Calculated properties

thermal ALD Ir on Ir(111) (precursor: IrCp(CO)2, reactant: HCOOH), doses: 10 Pa for 2 s then 100 Pa for 10 s, with 5 s purges; a mean-field microkinetic model on RPBE//rev-vdW-DF2 (worse than guessing on published processes) (remark: this model missed its lab check; the precursor already loosens a ligand as it lands; the model has no sink for the precursor's carbon, so any that stays limits growth; no growth of Ir; that may be false, as this functional puts deposition too far uphill); net Ir growth per cycle (100 °C) 0.00 atoms/nm²